We ran DFT (PBE) on monoclinic Pb2ZnSSe2 (Cm) and found that its calculated smallest valence-to-conduction band gap at the same k-point is 1.423 eV.